[r2SCAN+rVV10] polar o-phase (Pca21) Hf0.5Zr0.5O2 (011) film with 8 layers of metal ions and vacuum on both sides, polar axis c, Hf and Zr in alternate planes, with 1 × (O added as a peroxide) on each face per 37 Å² cell, faces named by its polarization as cut (remark: not checked against measurements; the film left that phase as it relaxed, and what it became depends on the search; rough): triplet energy relative to the singlet = 3.7 eV
[r2SCAN+rVV10] free-standing wurtzite (P6_3mc) ZnO(0001) slab with 6 cation layers, without adsorbed species (remark: not checked against measurements; unsure, as the film's gap is nearly or fully closed in r2SCAN+rVV10; only metastable; rough): triplet energy relative to the singlet = 3.2 eV